{"compound": "TiV2C2", "space_group": "Immm", "method": "PBEsol", "density of states within about 0.2 eV of the Fermi level [states/eV per atom]": 0.394, "shear modulus (Hill average) [GPa]": 149.4, "Young's modulus (Hill average) [GPa]": 364.7, "Poisson's ratio (Hill average)": 0.221, "longitudinal speed of sound in a polycrystal [km/s]": 8.841, "transverse speed of sound in a polycrystal [km/s]": 5.294}
{"compound": "SrNiSnGe2", "space_group": "I4mm", "method": "AM05", "density of states within about 0.2 eV of the Fermi level [states/eV per atom]": 0.374}
{"compound": "Pb7Sn3", "space_group": "C2/m", "system": "on the lattice of In7Sn3", "method": "HSEsol", "remark": "doubtful", "density of states within about 0.2 eV of the Fermi level [states/eV per atom]": 0.372}
{"compound": "ZrNbN2", "space_group": "Pmma", "method": "r2SCAN", "density of states within about 0.2 eV of the Fermi level [states/eV per atom]": 0.433}
{"compound": "Ti4RuPd", "space_group": "P4/mmm", "method": "HISS", "remark": "doubtful: the average over energy may be far from the value at the Fermi level itself, and can even change the other way", "density of states within about 0.2 eV of the Fermi level [states/eV per atom]": 0.497}
{"compound": "Nb2MoRu", "space_group": "Fm-3m", "method": "MS2", "density of states within about 0.2 eV of the Fermi level [states/eV per atom]": 0.468, "mean Fermi velocity [10⁵ m/s]": 3.952}
{"compound": "Hf2ZrSe4Te2", "space_group": "P3m1", "method": "rVV10", "density of states within about 0.2 eV of the Fermi level [states/eV per atom]": 0.218, "shear modulus (Hill average) [GPa]": 20.05, "Young's modulus (Hill average) [GPa]": 49.81, "elastic constant C11 [GPa]": 88.29, "elastic constant C12 [GPa]": 18.72, "elastic constant C13 [GPa]": 12.93}
{"compound": "HgSn2Se2Te", "space_group": "P3m1", "method": "rev-vdW-DF2", "density of states within about 0.2 eV of the Fermi level [states/eV per atom]": 0.286}
{"compound": "Ta2W", "space_group": "I4/mmm", "method": "LDA+SOC", "density of states within about 0.2 eV of the Fermi level [states/eV per atom]": 0.914, "mean Fermi velocity [10⁵ m/s]": 5.460}
{"compound": "HfTiNbGa", "space_group": "P4mm", "method": "r2SCAN", "density of states within about 0.2 eV of the Fermi level [states/eV per atom]": 0.954, "mean Fermi velocity [10⁵ m/s]": 3.645}
{"compound": "awaruite (Ni3Fe)", "system": "uniaxial strain ∥ [110]: -2%", "method": "LDA", "density of states within about 0.2 eV of the Fermi level [states/eV per atom]": 0.846, "mean Fermi velocity [10⁵ m/s]": 2.597, "spin polarisation near the Fermi level [%]": -62.82, "largest spin moment on one atom [μB]": 2.701, "energy relative to the unstrained cell [meV/atom]": 4.464, "uniaxial stress, positive in tension [GPa]": -7.059, "experimental value": "unstrained Ni3Fe (Cu3Au type, Pm-3m): ordered moment 2.97 μB (for Fe, ordered, neutron diffraction)"}
{"compound": "Hf2Cr3Mn", "space_group": "R-3m", "system": "uniaxial strain ∥ [11-20]: +1.2%", "method": "HSE06", "density of states within about 0.2 eV of the Fermi level [states/eV per atom]": 0.402, "energy relative to the unstrained cell [meV/atom]": 0.673, "uniaxial stress, positive in tension [GPa]": 1.557}